Computed values

Bi2Pt2Pd7 [Imm2, No. 44]
functional: DFT-r2SCAN
unscreened intraband plasma energy: 3.46 eV
minimum Drude plasma frequency over polarization directions: 3.17 eV
plasmonic FOM (−Re ε/Im ε) at 633 nm: 0.51
solar-weighted absorptance of an optically thick sample: 32 %
T_vis of a 10 nm film: 22 %
bandwidth of hyperbolic dispersion: 0.00 eV

Mg2Ir3PdSn4 [P-4m2]
functional: DFT-r2SCAN
unscreened intraband plasma energy: 3.69 eV
minimum Drude plasma frequency over polarization directions: 3.21 eV
energy of the lowest plasmon mode: 15.04 eV
plasmonic FOM (−Re ε/Im ε) at 633 nm: 0.22
solar-weighted absorptance of an optically thick sample: 40 %
T_vis of a 10 nm film: 24 %

GaPd2Y2 [Immm, No. 71]
functional: DFT-r2SCAN
elastic stiffness constant C11: 163 GPa
elastic stiffness constant C12: 84.5 GPa
elastic stiffness constant C13: 76.8 GPa
elastic stiffness constant C22: 163 GPa
elastic stiffness constant C23: 63.0 GPa
elastic stiffness constant C33: 148 GPa

C11H9F2N5OS [P-1, No. 2]
functional: r2SCAN+rVV10
n-type DOS effective mass: 7.6 m₀
conduction band effective density of states Nc at 300 K: 5.3e+20 cm⁻³
gap to the next-higher conduction band: 0.01 eV
mh: 20 m₀
effective hole mass for density of states calculations: 14 m₀
hole effective density of states (Nv) at 300 K: 1.3e+21 cm⁻³

Zr4TiAg [P4/mmm]
functional: DFT-r2SCAN
ρ × λ (worst axis): 16.3 ×10⁻¹⁶ Ω m²

MoPd6Cu [P4/mmm]
functional: DFT-r2SCAN
magnitude of e²qQ/h at the Cu site: 6.45 MHz
frequency of the uppermost Cu NQR line: 3.22 MHz

Te3Br [P-1, No. 2]
functional: r2SCAN+rVV10
ΔE(VB1–VB2): 0.41 eV

InScO [R-3m, No. 166]
functional: DFT-r2SCAN
Re(ε) at 633 nm: -2.1
imaginary relative permittivity (2nk) at 633 nm: 15

Pd6RhNi [P4/mmm, No. 123]
functional: DFT-r2SCAN
minimum Ni–Pd interatomic distance: 2.71 Å
dNN(Pd–Pd): 2.71 Å
minimum Rh–Pd interatomic distance: 2.73 Å

SnScRbBr6 [P312, No. 149]
functional: r2SCAN+rVV10 shifted to the HSE06 gap
long-wavelength index of refraction: 1.93
ion-clamped dielectric constant: 3.74
refractive index at a wavelength of 589 nm: 2.02
static electronic birefringence: 0.098
birefringence value (Δn) at λ = 589 nm: 0.139
Abbe value: 13

Mn2ZnGeO6 [R3, No. 146]
functional: r2SCAN+U
cell volume per atom: 10 Å^3/atom

CrRbIO6 [C2, No. 5]
functional: DFT-HSE06
calculated Eg: 3.0 eV